Calculated properties

With LAK on r²SCAN geometries, we obtain for an O atom (neighbours Ga at 1.88 Å (which has 4 O), Ga at 1.90 Å (4 O), In at 2.07 Å (4 O); 2.77 Å from the defect) at an O vacancy (charge +1; the missing O was bonded to 3 In; nearest metals In at 2.0 Å, In at 2.2 Å, In at 2.3 Å, Ga at 3.3 Å and Ga at 3.7 Å) in amorphous InGaZnO4 of low density (4.75 g/cm³) (remark: not checked against measurements; a learned potential made the glass; this form is never the stable one in HSE06) an isotropic ¹⁷O hyperfine coupling of -106 MHz, a principal ¹⁷O hyperfine value (smallest in size) of -96.0 MHz, a principal ¹⁷O hyperfine value (middle in size) of -96.0 MHz and a principal ¹⁷O hyperfine value (largest in size) of -126 MHz. Calculations on an O atom (neighbours Ga at 1.84 Å (which has 3 O), Zn at 1.87 Å (4 O), Ga at 1.94 Å (5 O); 2.63 Å from the defect) at an O vacancy (charge +1; the missing O was bonded to 2 Ga and 1 Zn; nearest metals Ga at 1.6 Å, Zn at 2.0 Å, Ga at 2.5 Å, Ga at 2.8 Å and Ga at 3.2 Å) in amorphous Ga-Zn oxide (Ga:Zn = 5:1) with LAK on r²SCAN geometries (remark: not checked against measurements; a learned potential made the glass; this form is never the stable one in HSE06) yield an isotropic ¹⁷O hyperfine coupling of -76.9 MHz, a principal ¹⁷O hyperfine value (smallest in size) of -67.0 MHz, a principal ¹⁷O hyperfine value (middle in size) of -67.8 MHz and a principal ¹⁷O hyperfine value (largest in size) of -95.8 MHz. With LAK on r²SCAN geometries, we obtain for an O atom (neighbours Ga at 1.83 Å (which has 4 O), Ga at 1.90 Å (4 O), Zn at 1.92 Å (3 O); 2.69 Å from the defect) at an O vacancy holding two H (charge +1; as two H on metals; the missing O was bonded to 1 Ga and 2 Zn; nearest metals Ga at 1.9 Å, Zn at 2.0 Å, Zn at 2.2 Å, Zn at 3.2 Å and Ga at 3.3 Å) in amorphous In-Ga-Zn oxide (In:Ga:Zn = 1:1:2) (remark: a learned potential made the glass; the structure isn't a minimum in HSE06; this form is never the stable one in HSE06) an isotropic ¹⁷O hyperfine coupling of -12.0 MHz, a principal ¹⁷O hyperfine value (smallest in size) of -0.6 MHz, a principal ¹⁷O hyperfine value (middle in size) of -0.8 MHz and a principal ¹⁷O hyperfine value (largest in size) of -34.7 MHz. With LAK on r²SCAN geometries, we obtain for an O atom (neighbours Ga at 1.87 Å (which has 3 O), Zn at 1.94 Å (4 O), Zn at 1.98 Å (4 O), Zn at 2.21 Å (4 O); 3.04 Å from the defect) at an O vacancy (charge +1; the missing O was bonded to 2 Ga and 1 Zn; nearest metals Ga at 1.7 Å, Zn at 1.9 Å, Zn at 2.5 Å, Ga at 3.2 Å and Zn at 3.6 Å) in amorphous Ga-Zn-O with Ga:Zn = 1:2 (remark: not checked against measurements; a learned potential made the glass; this form is never the stable one in HSE06) an isotropic ¹⁷O hyperfine coupling of -42.8 MHz, a principal ¹⁷O hyperfine value (smallest in size) of -32.6 MHz, a principal ¹⁷O hyperfine value (middle in size) of -33.1 MHz and a principal ¹⁷O hyperfine value (largest in size) of -62.6 MHz. Calculations on an O atom (neighbours Ga at 1.82 Å (which has 3 O), Ga at 1.87 Å (4 O), Zn at 1.96 Å (4 O); 2.89 Å from the defect) at an O vacancy (charge +1; the missing O was bonded to 3 Ga; nearest metals Ga at 1.7 Å, Ga at 1.9 Å, Ga at 2.2 Å, Ga at 3.4 Å and Ga at 3.5 Å) in amorphous InGaZnO_x (In/Ga/Zn molar ratio 1/3/2) with DFT-r2SCAN (remark: not checked against measurements; a learned potential made the glass; this form is never the stable one in HSE06) yield an isotropic ¹⁷O hyperfine coupling of -35.2 MHz, a principal ¹⁷O hyperfine value (smallest in size) of -23.0 MHz, a principal ¹⁷O hyperfine value (middle in size) of -23.4 MHz and a principal ¹⁷O hyperfine value (largest in size) of -59.2 MHz. Calculations on an O atom (neighbours Ga at 1.81 Å (which has 4 O), In at 2.18 Å (5 O), In at 2.18 Å (6 O); 2.78 Å from the defect) at an O vacancy (charge +1; the missing O was bonded to 1 In, 1 Ga and 1 Zn; nearest metals In at 1.9 Å, Zn at 2.0 Å, Ga at 2.7 Å, Zn at 3.4 Å and Ga at 3.5 Å) in amorphous In-Ga-Zn oxide (In:Ga:Zn = 1:2:1) with DFT-r2SCAN (remark: not checked against measurements; a learned potential made the glass; it may ionize in a larger cell; this form is never the stable one in HSE06) yield an isotropic ¹⁷O hyperfine coupling of -49.3 MHz, a principal ¹⁷O hyperfine value (smallest in size) of -42.6 MHz, a principal ¹⁷O hyperfine value (middle in size) of -42.7 MHz and a principal ¹⁷O hyperfine value (largest in size) of -62.6 MHz. Calculations on an O atom (neighbours Ga at 1.85 Å (which has 4 O), Ga at 1.87 Å (3 O), In at 2.14 Å (6 O); 2.6 Å from the defect) at an O vacancy (charge +1; the missing O was bonded to 3 Ga; nearest metals Ga at 1.5 Å, Ga at 2.4 Å, Ga at 2.7 Å, Ga at 2.8 Å and Ga at 3.1 Å) in amorphous In-Ga-O with In:Ga = 1:5 with HSE06 on r²SCAN geometries (remark: not checked against measurements; a learned potential made the glass; it may ionize in a larger cell; this form is never the stable one in HSE06) yield an isotropic ¹⁷O hyperfine coupling of -130 MHz, a principal ¹⁷O hyperfine value (smallest in size) of -119 MHz, a principal ¹⁷O hyperfine value (middle in size) of -120 MHz and a principal ¹⁷O hyperfine value (largest in size) of -149 MHz. With LAK on r²SCAN geometries, we obtain for an O atom (neighbours Zn at 1.91 Å (which has 4 O), Zn at 1.97 Å (4 O), Zn at 1.99 Å (4 O), Zn at 2.00 Å (4 O); 2.66 Å from the defect) at interstitial H (charge 0; as H on metal; nearest metals Zn at 1.8 Å, Zn at 1.8 Å, Zn at 2.6 Å, Zn at 2.7 Å and Zn at 3.1 Å) in amorphous Ga-Zn-O with Ga:Zn = 1:5 (remark: a learned potential made the glass; the structure isn't a minimum in HSE06; this form is never the stable one in HSE06) an isotropic ¹⁷O hyperfine coupling of -18.1 MHz, a principal ¹⁷O hyperfine value (smallest in size) of -5.9 MHz, a principal ¹⁷O hyperfine value (middle in size) of -6.1 MHz and a principal ¹⁷O hyperfine value (largest in size) of -42.2 MHz. Calculations on an O atom (neighbours Ga at 1.86 Å (which has 4 O), Ga at 1.88 Å (3 O), Zn at 2.12 Å (4 O), Ga at 2.19 Å (5 O); 3.27 Å from the defect) at an O vacancy (charge +1; the missing O was bonded to 1 In and 3 Ga; nearest metals Ga at 1.8 Å, Ga at 2.1 Å, Ga at 2.5 Å, In at 2.5 Å and Ga at 3.2 Å) in amorphous InGaZnO_x (In/Ga/Zn molar ratio 1/4/1) with HSE06 on r²SCAN geometries (remark: not checked against measurements; a learned potential made the glass; this form is never the stable one in HSE06) yield an isotropic ¹⁷O hyperfine coupling of -34.0 MHz, a principal ¹⁷O hyperfine value (smallest in size) of -25.2 MHz, a principal ¹⁷O hyperfine value (middle in size) of -25.5 MHz and a principal ¹⁷O hyperfine value (largest in size) of -51.4 MHz. With HSE06 on r²SCAN geometries, we obtain for an O atom (neighbours Ga at 1.87 Å (which has 5 O), Zn at 1.92 Å (4 O), Zn at 1.95 Å (4 O); 5.95 Å from the defect) at an O vacancy holding one H (charge 0; as H on metal; the missing O was bonded to 2 Ga and 1 Zn; nearest metals Zn at 1.8 Å, Ga at 1.9 Å, Zn at 2.5 Å, Ga at 2.8 Å and Ga at 3.3 Å) in amorphous Ga-Zn-O with Ga:Zn = 1:1 (remark: not checked against measurements; a learned potential made the glass; this form is never the stable one in HSE06) an isotropic ¹⁷O hyperfine coupling of -75.0 MHz, a principal ¹⁷O hyperfine value (smallest in size) of -63.0 MHz, a principal ¹⁷O hyperfine value (middle in size) of -63.0 MHz and a principal ¹⁷O hyperfine value (largest in size) of -98.0 MHz. Calculations on an O atom (neighbours Zn at 1.90 Å (which has 4 O), In at 2.06 Å (5 O), In at 2.10 Å (5 O); H at 2.24 Å; 2.24 Å from the defect) at interstitial H (charge 0; as H on metal; nearest metals Zn at 2.2 Å, In at 2.5 Å, In at 2.6 Å, In at 2.9 Å and Zn at 3.0 Å) in amorphous In-Zn-O with In:Zn = 1:2 with LAK on r²SCAN geometries (remark: a learned potential made the glass; the structure isn't a minimum in HSE06; this form is never the stable one in HSE06) yield an isotropic ¹⁷O hyperfine coupling of -62.7 MHz, a principal ¹⁷O hyperfine value (smallest in size) of -47.6 MHz, a principal ¹⁷O hyperfine value (middle in size) of -48.3 MHz and a principal ¹⁷O hyperfine value (largest in size) of -92.3 MHz. With LAK on r²SCAN geometries, we obtain for an O atom (neighbours Ga at 1.85 Å (which has 4 O), Ga at 1.92 Å (3 O), Ga at 1.92 Å (5 O); 3.23 Å from the defect) at an O vacancy (charge +1; the missing O was bonded to 2 Ga; nearest metals Ga at 1.7 Å, Ga at 1.9 Å, Ga at 3.0 Å, Ga at 3.5 Å and Ga at 3.6 Å) in amorphous Ga₂O₃ (remark: not checked against measurements; a learned potential made the glass; this form is never the stable one in HSE06) an isotropic ¹⁷O hyperfine coupling of -68.5 MHz, a principal ¹⁷O hyperfine value (smallest in size) of -56.8 MHz, a principal ¹⁷O hyperfine value (middle in size) of -56.9 MHz and a principal ¹⁷O hyperfine value (largest in size) of -91.8 MHz. With DFT-r2SCAN, we obtain for an O atom (neighbours Ga at 1.85 Å (which has 4 O), Ga at 1.89 Å (4 O), Ga at 1.89 Å (3 O); 3.06 Å from the defect) at an O vacancy holding one H (charge 0; as H on metal; the missing O was bonded to 3 Ga; nearest metals Ga at 1.6 Å, Ga at 2.1 Å, Ga at 2.1 Å, Zn at 3.4 Å and Ga at 3.5 Å) in amorphous Ga-Zn-O with Ga:Zn = 2:1 (remark: not checked against measurements; a learned potential made the glass; this form is never the stable one in HSE06) an isotropic ¹⁷O hyperfine coupling of -72.5 MHz, a principal ¹⁷O hyperfine value (smallest in size) of -63.8 MHz, a principal ¹⁷O hyperfine value (middle in size) of -64.0 MHz and a principal ¹⁷O hyperfine value (largest in size) of -89.7 MHz. With HSE06 on r²SCAN geometries, we obtain for an O atom (neighbours Zn at 1.96 Å (which has 4 O), Zn at 1.98 Å (4 O), Zn at 2.15 Å (4 O), In at 2.22 Å (6 O); H at 2.28 Å; 2.28 Å from the defect) at interstitial H (charge 0; as H on metal; nearest metals Zn at 1.7 Å, In at 2.0 Å, Zn at 2.8 Å, Zn at 2.9 Å and Zn at 3.0 Å) in amorphous InGaZnO_x (In/Ga/Zn molar ratio 2/1/3) (remark: a learned potential made the glass; the structure isn't a minimum in HSE06; this form is never the stable one in HSE06) an isotropic ¹⁷O hyperfine coupling of -30.7 MHz, a principal ¹⁷O hyperfine value (smallest in size) of -3.5 MHz, a principal ¹⁷O hyperfine value (middle in size) of -3.8 MHz and a principal ¹⁷O hyperfine value (largest in size) of -84.7 MHz. Calculations on an O atom (neighbours Ga at 1.83 Å (which has 3 O), Ga at 1.88 Å (5 O), In at 2.13 Å (5 O); 3.09 Å from the defect) at an O vacancy (charge +1; the missing O was bonded to 2 Ga and 1 Zn; nearest metals Ga at 1.8 Å, Zn at 2.0 Å, In at 2.5 Å, Ga at 3.0 Å and Zn at 3.2 Å) in amorphous In-Ga-Zn oxide (In:Ga:Zn = 2:3:1) with LAK on r²SCAN geometries (remark: not checked against measurements; a learned potential made the glass; it may ionize in a larger cell; this form is never the stable one in HSE06) yield an isotropic ¹⁷O hyperfine coupling of -60.9 MHz, a principal ¹⁷O hyperfine value (smallest in size) of -54.0 MHz, a principal ¹⁷O hyperfine value (middle in size) of -54.6 MHz and a principal ¹⁷O hyperfine value (largest in size) of -74.2 MHz. With LAK on r²SCAN geometries, we obtain for an O atom (neighbours Ga at 1.85 Å (which has 3 O), Ga at 1.89 Å (4 O), In at 2.24 Å (4 O); 2.6 Å from the defect) at an O vacancy holding one H (charge 0; as H on metal; the missing O was bonded to 2 In, 1 Ga and 1 Zn; nearest metals In at 2.0 Å, In at 2.1 Å, In at 2.5 Å, Zn at 2.6 Å and Ga at 3.2 Å) in amorphous In-Ga-Zn oxide (In:Ga:Zn = 3:1:1) (remark: not checked against measurements; a learned potential made the glass; this form is never the stable one in HSE06) an isotropic ¹⁷O hyperfine coupling of -54.5 MHz, a principal ¹⁷O hyperfine value (smallest in size) of -45.8 MHz, a principal ¹⁷O hyperfine value (middle in size) of -46.3 MHz and a principal ¹⁷O hyperfine value (largest in size) of -71.5 MHz. Calculations on an O atom (neighbours Zn at 2.01 Å (which has 4 O), Zn at 2.03 Å (4 O), Zn at 2.06 Å (5 O), In at 2.24 Å (4 O), Zn at 2.29 Å (5 O); 3.38 Å from the defect) at an O vacancy (charge +1; the missing O was bonded to 2 In and 2 Zn; nearest metals In at 1.8 Å, Zn at 2.3 Å, In at 2.6 Å, Zn at 3.2 Å and Zn at 3.3 Å) in amorphous In-Zn-O with In:Zn = 1:3 with DFT-r2SCAN (remark: not checked against measurements; a learned potential made the glass; it may ionize in a larger cell; this form is never the stable one in HSE06) yield an isotropic ¹⁷O hyperfine coupling of -37.5 MHz, a principal ¹⁷O hyperfine value (smallest in size) of -30.5 MHz, a principal ¹⁷O hyperfine value (middle in size) of -30.7 MHz and a principal ¹⁷O hyperfine value (largest in size) of -51.2 MHz. With LAK on r²SCAN geometries, we obtain for an O atom (neighbours Ga at 1.83 Å (which has 4 O), Zn at 1.92 Å (3 O), Zn at 1.97 Å (3 O); 3.11 Å from the defect) at an O vacancy (charge +1; the missing O was bonded to 3 In and 1 Zn; nearest metals Zn at 1.9 Å, In at 2.0 Å, In at 2.4 Å, In at 2.7 Å and Zn at 3.5 Å) in amorphous InGaZnO_x (In/Ga/Zn molar ratio 2/1/1) (remark: not checked against measurements; a learned potential made the glass; this form is never the stable one in HSE06) an isotropic ¹⁷O hyperfine coupling of -40.4 MHz, a principal ¹⁷O hyperfine value (smallest in size) of -31.4 MHz, a principal ¹⁷O hyperfine value (middle in size) of -31.5 MHz and a principal ¹⁷O hyperfine value (largest in size) of -58.2 MHz.